First-principles data

HSE06 predicts that In2AuAgNb2 (#38) has a calculated band gap of 0.00 eV.